Pca2_1 ZrO2 (011) slab in vacuum (8 cation layers), polar along c, each face carrying 1 H2O per 38 Å² surface cell | PBEsol on r2SCAN+rVV10 geometries (remark: not checked against measurements; includes the effect of the field from its faces' net charge; it may have no barrier to the lower form; only metastable) | surface excess energy per unit area relative to the parent crystal and gaseous H2O at 0 K, averaged over both sides: 0.844 J/m2 | formation energy relative to monoclinic P21/c bulk and gas-phase H2O at 0 K: 301.4 meV per cation
a free-standing (100) film of 8 cation layers cut from tetragonal (P42/nmc) HfO2, indexed on a 3.6 × 3.6 × 5.2 Å cell, at +1.5% biaxial strain, bare | r2SCAN+rVV10 (remark: not checked against measurements; the film left that phase as it relaxed, and what it became depends on the search) | surface excess energy per unit area, averaged over both sides and referenced to the equally strained crystal: 1.639 J/m2 | energy above the unstrained bulk P21/c phase: 626.0 meV per cation | magnitude of the vacuum-level offset between the two faces: 0.00 eV
Pca2_1 Hf0.5Zr0.5O2 (001) slab in vacuum (6 cation layers), polar axis c, Hf and Zr in alternate planes, with 1 × (3 O replaced by 2 N) on each face per 26 Å² cell, faces named by its polarization as cut | r2SCAN on r2SCAN+rVV10 geometries (remark: not checked against measurements; the film left that phase as it relaxed, and what it became depends on the search) | area-normalized excess energy ΔE/2A (average of both faces, relative to the crystal and free NH3 and H2O at 0 K): 5.023 J/m2 | formation energy relative to bulk monoclinic P21/c and gas-phase NH3 and H2O at 0 K: 1437.2 meV per cation | vacuum level on the side the polarization points toward minus that on the opposite side: 0.22 eV